Calculated properties

formula	space group	system	theory	remark	result
VPt2Pd6	Fmmm	-	PET-OMat-S (machine-learned potential)	-	bulk modulus 189 GPa
Au₂Cu₃(101)	I4/mmm, tetragonal	film 9.0 angstroms in thickness	AM05	-	electronic density of states near the Fermi level (within about 0.2 eV) 0.281 states/eV per atom
Al₂Ca₃Si₂(100)	Immm, orthorhombic	film 10.2 angstroms in thickness	PET-OMat-S (machine-learned potential)	-	surface energy σ 1.05 J/m^2
AsGa₆InSb₆	P1, triclinic	-	LDA	-	calculated energy gap between occupied and unoccupied states 0.000 eV
Cl₂Cs₂F₄Rh(100)	I4/mmm, tetragonal	film 6.9 angstroms in thickness	r2SCAN+D3(BJ)-ATM	-	electron affinity (EA) 6.08 eV
B₈Mg₂₃MnN₂₄	I4mm, tetragonal	-	MS-PBEl	-	calculated largest gap near EF 0.576 eV; calculated energy gap between occupied and unoccupied states 0.576 eV
Heusler Co₂SnTi	Fm3̄m, cubic	Mo_Ti, Mo doping level: 25%	LDA	-	electronic density of states near the Fermi level (within about 0.4 eV) 0.948 states/eV per atom; spin polarization around the Fermi energy -18.61 %; total magnetic moment per cell 7.337 μ_B; largest single-site spin moment (m_max) 0.822 μ_B
Sc2NiAl8	P4/mmm	neutral Ni interstitial, 44-atom cell	r²SCAN	-	displacement d_max of the most displaced host atom 0.039 Å
Pd₈Ti	I4/mmm, tetragonal	-	MEAM (force field)	-	lowest optical phonon frequency at Γ (imaginary shown as negative) 110.8 cm⁻¹
Ta2MoS5Se	Cm	sheet, 1 layer	rVV10	doubtful	vacuum work function 5.90 eV
HfIr2In	I4/mmm	-	HSE06	-	electronic density of states near the Fermi level (within about 0.2 eV) 0.182 states/eV per atom; mean Fermi speed 10.65 10⁵ m/s
Hf₂Pt₉Sb	P4/mmm, tetragonal	neutral V_Pt (site 2 of 4), supercell of 24 atoms	HSE03	-	electronic density of states near the Fermi level (within about 0.4 eV) 0.310 states/eV per atom
Sc4IrCu2In	R-3m	(11-20) surface, 9.3 Å film	HSE06	-	vacuum work function 3.59 eV
Ge₂Nb₃SiTi₃(101̄0)	P6̄2m, hexagonal	film 11.8 angstroms in thickness	HSE06	-	vacuum work function 4.01 eV
Ge₂YZn₂(001)	Cmcm, orthorhombic	film 7.9 angstroms in thickness	rev-vdW-DF2	-	vacuum work function 4.13 eV
Al₇As₃Sb₄	R3m, rhombohedral	neutral V_Sb (site 3 of 4), 42-atom cell, chemical potentials of the pure elements	PBEsol+D3(BJ)	doubtful: it includes the strain energy of another functional's geometry	formation enthalpy 3.18 eV
Ba₂O₃Zn	C2/c, monoclinic	Fe_Zn, 1 in every 4 substituted	r²SCAN	-	total magnetic moment per cell 4 μ_B; largest single-site spin moment (m_max) 3.301 μ_B
distrontium copper trioxide	Immm, orthorhombic	Mg_Cu, 1 in every 5 substituted	HSE06	-	electronic density of states near the Fermi level (within about 0.4 eV) 0.065 states/eV per atom
Au₄Mg₂Rh	I4/mmm, tetragonal	neutral V_Rh, 28-atom cell, chemical potentials of the pure elements	PBEsol	-	formation enthalpy 1.44 eV
HfCuGe2	P4/nmm	(101) surface, 10.4 Å film	HSE06	-	electronic density of states near the Fermi level (within about 0.2 eV) 0.332 states/eV per atom
Zr10Mo10B2C13	P1	middle pair	vdW-DF2	-	electronic density of states near the Fermi level (within about 0.4 eV) 0.467 states/eV per atom
CoNi₂Si₅W(112̄0)	P3m1, trigonal	film 7.5 angstroms in thickness	EV93	-	electronic density of states near the Fermi level (within about 0.2 eV) 0.478 states/eV per atom
Au₃Ni	C2/m, monoclinic	Pd_Ni, 1 in every 8 substituted	r²SCAN	-	electronic density of states near the Fermi level (within about 0.4 eV) 0.636 states/eV per atom
AgPd₂Te₄	Fd3̄m, cubic	-	HSE06	-	electronic density of states near the Fermi level (within about 0.4 eV) 0.457 states/eV per atom